1. Ti$_2$As (space group #62): r²SCAN interband contribution to ε$_2$ at 0.5 eV 64, interband contribution to ε$_2$ at 0.75 eV 40, interband contribution to ε$_2$ at 1 eV 33, interband contribution to ε$_2$ at 1.25 eV 29, interband contribution to ε$_2$ at 1.5 eV 25, interband contribution to ε$_2$ at 2 eV 19
2. Sn$_3$RhY$_3$Ge$_2$ (space group #189): r²SCAN interband contribution to ε$_2$ at 3 eV 16, interband contribution to ε$_2$ at 5 eV 7.9
3. AgBiSeF2 (space group Cmcm): r²SCAN heat of formation -1.40 eV per atom
4. Cu$_2$ZrSc (space group #123): r²SCAN hyperbolic bandwidth 0.00 eV, ⟨ε$_2$^inter⟩ (800–2500 nm) 38
5. V$_2$ZnSrO$_7$ (space group #14): r²SCAN formation energy relative to the convex hull 0.0 meV atom⁻¹, energy of cohesion 5.60 eV per atom, ρ 4.14 g/cm³
6. YMnSiN (space group P4/nmm): r²SCAN plasma frequency 1.75 eV, v$_F$,rms 1.97 ×10⁵ m/s, product of resistivity and mean free path 34.9 ×10⁻¹⁶ Ω m², lowest Drude plasma frequency 1.41 eV, ω$_p$,max 1.90 eV, ρλ product along the best axis 30.5 ×10⁻¹⁶ Ω m²
7. NbHfAs$_2$Te$_2$ (space group #44): r²SCAN average QTAIM charge of Hf 1.71 e, average QTAIM charge of Nb 1.29 e, average QTAIM charge of As -0.80 e, average QTAIM charge of Te -0.70 e
8. TiNbSn2Sb2 (space group P4mm): r²SCAN mean Bader basin volume V$_{Bader}$ of Ti 12.1 Å^3, mean Bader basin volume V$_{Bader}$ of Nb 17.0 Å^3, mean Bader basin volume V$_{Bader}$ of Sn 22.9 Å^3, mean Bader basin volume V$_{Bader}$ of Sb 28.3 Å^3